ScNbO4 (Cmmm) was studied in PBE, where its reciprocal of the direction-averaged inverse hole effective mass equals 2.172 mₑ.

A sheet of ScInSe2Te was studied in HSE06+D3(BJ) (remark: doubtful), where its CBM depth below vacuum equals 4.47 eV.

WMoO6 (P21/m, no. 11) (+3% uniaxial strain along [001]) was studied in PBE, where its distance from oxygen to the furthest atom in its first coordination sphere equals 1.916 angstrom and its ⟨ε⊥⟩ equals -0.520 %.

Mg2InN (Cmcm, no. 63) was studied in LDA, where its heat of formation equals -0.74 eV atom⁻¹.